First-principles data

Compound	Symmetry	Theory	Volume [Å³ per atom]
Bi2ZnCaCs2	Ibam, #72	r2SCAN+rVV10	39.2
Ir2CrNa2S6	C2/m, #12	r2SCAN	19.3
C15 Fe2Y	Fd-3m, #227	r2SCAN	16.6
Au5SrSb2	Immm, #71	r2SCAN	23.1
ZnPt9La2	Cmmm, #65	r2SCAN	18.5
YTlNa2I6	R3, #146	r2SCAN+rVV10	40.1
C12H20Cl2ORuS	P-1, #2	r2SCAN+rVV10	9.5
PdP2O7	P2_1/c, #14	r2SCAN	12.1
Cs2Rb2OCl2	I4/mmm	r2SCAN+rVV10	35.2
C32H32N2O2	P-1, #2	r2SCAN+rVV10	9.0
Pt2Fe	C2/m, #12	r2SCAN	14.5
MoW6V5	Immm, #71	r2SCAN	14.6
PaHoN2Se	I4mm, #107	r2SCAN	18.2
chromium(III) tantalate	Pbcn, #60	r2SCAN+U	10.8
NaRb2BAs2	C2/m, #12	r2SCAN+rVV10	30.8
Cu2CaRb3F9	P-3m1, #164	r2SCAN	14.7